Calculated properties

At the ωB97X-D3(BJ) level, gaseous [(MgF2)2]⁻ (doublet, rearranged, anion of: magnesium difluoride dimer) shows a Mg-Mg distance of 2.537 Å and a shortest Mg-F distance of 1.806 Å.

At the ωB97X-D3(BJ) level, gaseous [MgF2]2 (name: magnesium difluoride dimer) shows a Mg-Mg distance of 2.854 Å and a shortest Mg-F distance of 1.756 Å.